Calculated properties

[r2SCAN meta-GGA] CsSc3O5 in P21/m: volume per atom = 15.7 Å^3/atom
[HSE06 hybrid DFT] SrCaTi2O6 in R3: volume per atom = 11.6 Å^3/atom
[r2SCAN meta-GGA] CaY(BO3)(CO3) in P2/c: volume per atom = 12.2 Å^3/atom
[HSE06 hybrid DFT] Ba4Ge5Si3O20 in P1: volume per atom = 16.2 Å^3/atom
[r2SCAN+rVV10] Cd2GeTe4 in I-4: volume per atom = 32.8 Å^3/atom
[r2SCAN meta-GGA] CaTa2O4 in Pmm2: volume per atom = 12.5 Å^3/atom
[DFT (PBEsol)] Nb2Co21C6 in Fm-3m: volume per atom = 9.3 Å^3/atom
[r2SCAN meta-GGA] Ta48ReSi15 in P1: volume per atom = 16.9 Å^3/atom